DFT results

crystal, system, functional, distance between the central Si and the leaving O [Å], magnitude of the unstable-mode frequency [cm^-1], forming Si–F bond distance [Å], angle of the bond being formed to the leaving-group bond [°]
Si(OH)F₂-OSiH₃ (SiO₂ cluster model) + F⁻ at TS1 of aqueous Si-O bond cleavage, "2 further explicit waters, etchant at 1 mol/L, associative path; at this point: Si-F forms", B3LYP-D4/C-PCM, 1.606, 83, 2.512, 80